Calculations on the reaction CO2* → CO* + O* on Ir(111) precovered with 7.8 CO per nm² (1.03 nm² cell) with harmonic transition-state theory on optB88-vdW//rev-vdW-DF2 (remark: the same calculation in rev-vdW-DF2 missed its lab check on clean surfaces' barriers; the layer rearranges into a higher form than its reference, and a lower one may exist) yield a log10 of the forward rate constant in s⁻¹ (200 °C) of 0.4, a log10 of the forward rate constant in s⁻¹ (300 °C) of 2.3, a log10 of the forward rate constant in s⁻¹ (400 °C) of 3.6, a log10 of the backward rate constant in s⁻¹ (300 °C, per site at unit coverages) of 4.1 and a log10 of the reaction probability per collision from the gas (300 °C, if the layer doesn't block it) of -10.2.